Calculated properties

CaSnCl6 in R-3; DFT-HSE06; calculated minimum direct energy gap: 4.21 eV
TiW7 (001) surface in P4/mmm; DFT-r2SCAN; surface energy per unit area: 4.02 J/m²
HfPtGe in Pnma; DFT-r2SCAN; ΔHf: -0.96 eV/atom
GaTiN2 in P3m1; DFT-r2SCAN (remark: the magnetic order is undecided); magnetization M: 0.01 Bohr magnetons per atom
HfNi4As4 in Pm; r2SCAN+rVV10; atomisation energy per atom: 4.75 eV/atom; DOS at EF: 0.496 per eV per atom
spinel manganese thiochromite; DFT-r2SCAN; mass density: 3.70 g/cm3; formation energy with respect to competing phases: -26 meV/atom; atomisation energy per atom: 4.25 eV/atom
YMgPd in P-62m; DFT-r2SCAN; mass density: 5.61 g/cm3; formation energy with respect to competing phases: -18 meV/atom; atomisation energy per atom: 4.00 eV/atom; DOS at EF: 0.83 per eV per atom
Th2N2Se in P-3m1; DFT-r2SCAN; V/N: 20.3 Å³/atom